monoclinic hafnium oxide, substitutional sulfur on the oxygen site (S(O)), on the O site with 3 Hf neighbours at a mean 2.08 Å, net spin 0 μB at charge +2 and 1 μB at charge +1 / DFT-HSE06 (remark: it has rearranged away from the named sites; one charge is never the lowest (negative U); the host also self-traps holes; such energies were too low in their lab check) / vertical emission energy if radiative (hole capture at charge +1) 0.16 eV / vertical photoionization energy (hole release from charge +2) 4.79 eV